Simulation summary

HSE06 predicts that α-PbO2-type germania (No. 60) ((010) plane strained biaxially by -3%, remaining dimensions unchanged) has a calculated VBM–CBM gap of 5.0 eV. In the lab, unstrained GeO2 (rutile, P42/mnm) shows a band gap of 4.6 eV.